DFT results

HSE predicts that a sheet of InS has an ionization energy of 6.25 eV.
GGA-PBEsol predicts that the (001) surface of B20 CoSi [P213] (11.0 Å film) has an average distance from each atom to its closest neighbor of 2.291 Å, a geometric slab thickness excluding atomic radii of 9.476 Å and a minimum interatomic distance of 2.266 Å.
PET-OMat-S (machine-learned potential) gives NiPd3SiGe3 [Pm, #6] a volume per atom of 15.5 Å^3/atom.
GGA-PBE predicts that Zr2PbSi (zirconium lead silicide) [Pmn2_1, #31] has an a-axis length of 3.991 Å, a cell parameter along the b axis of 7.511 Å, a c-axis length of 5.742 Å, a density ρ of 8.060 g cm⁻³, an average distance from each atom to its closest neighbor of 2.771 Å and a minimum interatomic distance of 2.721 Å.